First-principles data

| Crystal | Space group | System | Method | Remark | Result | measured |
|---|---|---|---|---|---|---|
| La2CdO2 | I4/mmm | - | vdW-DF-cx | - | elastic constant C33 78.65 GPa; elastic constant C44 20.38 GPa; Poisson's ratio νH in the Hill approximation 0.299; longitudinal sound velocity vl (polycrystalline) 3.990 km/s; polycrystalline shear wave velocity 2.138 km/s; θD from elastic constants 253.2 K | - |
| RuPt2Al4 | R-3m | +2% uniaxial strain along [0001] | r²SCAN | without LO-TO splitting | highest Γ-point phonon frequency 345 cm^-1 | - |
| Rh5Sb3 | Cmmm | - | optB88-vdW | doubtful: it includes the strain energy of another functional's geometry | E_f -0.05 eV/atom | - |
| NaAgF6 | R-3 | +2% uniaxial deformation along [1-100] | GW (G₀W₀@HSE06) | - | calculated min. direct gap 6.081 eV | - |
| In6P3Sb2As | C2/m | - | LDA | - | calculated VBM–CBM gap 0.00 eV | - |
| NaSnAs | P3m1 | - | PBEsol | - | conduction-band effective mass 0.22 m₀ | - |
| KNbSe3 | R-3 | - | r2SCAN+D3(BJ) | doubtful | conduction-band effective mass 2.64 m₀ | - |
| BaCu2O2 | I41/amd | at a pressure of 6 GPa | r²SCAN | - | (V − V0)/V0 -6.824 % | - |
| In2Ge | C2/m | - | PBEsol | - | atomic volume 23.5 A^3/atom | - |
| CsYIn2BrCl5 | P1 | - | HISS | - | bulk modulus K 7 GPa | - |
| K2BaSrI6 | R3 | - | r²SCAN | - | conduction-band effective mass 0.35 m₀ | - |
| SnPb4S2Te3 | Cm | - | N12-SX | - | calculated VBM–CBM gap 0.71 eV | - |
| In4AlSb5 | R3m | - | r²SCAN | - | density ρ 5.347 g/cm^3; mean nearest-neighbor separation 2.784 angstrom; lattice parameter a 4.583 angstrom; c 56.09 angstrom; mean Sb-site bond distance (CN = 4) 2.806 angstrom | - |
| RbAu3Te2 | P-3m1 | - | PBEsol | - | calculated VBM–CBM gap 0.84 eV | - |
| TaSi2CGe2 | Imm2 | - | r2SCAN+rVV10 | - | density of electronic states g(E) within roughly 0.2 eV on either side of the Fermi level 0.314 states/eV per atom | - |
| RbKHgP | P63mc | - | HSE06 | without LO-TO splitting | highest Γ-point phonon frequency 142 cm^-1 | - |
| Cu2CdSiSeTe3 | Cm | - | PBEsol | - | E_f -0.18 eV/atom | - |
| Hf2ZrRh | P4/mmm | - | RPA@r2SCAN | - | E_f -0.43 eV/atom | - |
| Cu2ZnSiS2Te2 | C2 | +0.75% biaxial strain in the (001) plane | HSE06 | - | frequency of the lowest Γ-point optical mode (negative values denote imaginary frequencies) 66.84 cm^-1 | - |
| VWP2 | P-3m1 | - | r²SCAN | - | lattice parameter a 3.174 angstrom; c 6.329 angstrom; density ρ 8.925 g/cm^3; mean nearest-neighbor separation 2.402 angstrom | - |
| AgInTe2 | I-42d | - | EV93 | - | calculated min. direct gap 0.615 eV | smallest direct gap 1.12 eV (300 K, absorption) |
| ZnAl2SnAs4 | I-42m | - | r2SCAN50 | - | calculated min. direct gap 3.759 eV | - |
| CdZnTe2 | Pmm2 | under biaxial strain of +1% in the (001) plane | HSE06 | - | calculated min. direct gap 1.723 eV; energy relative to the unstrained structure 1.019 meV atom⁻¹; half-trace of the in-plane stress tensor (compression negative) 0.506 GPa | - |
| In3Ga2AlAs6 | P-4m2 | - | PET-OMat-S (machine-learned potential) | - | atomic volume 26.6 A^3/atom | - |